Computed values

With r2SCAN+rVV10, we obtain for an individual Sb atom on the (0001) surface of Zn a shortest interatomic distance to Zn at the equilibrium adsorption site (lowest in energy) of 2.62 angstrom, a height above the topmost atom of the clean surface at the most stable adsorption site of 2.11 angstrom, a Bader charge at the most stable site of -0.27 e and an adatom spin moment magnitude (Hirshfeld) at the preferred adsorption site of 0.00 μ_B.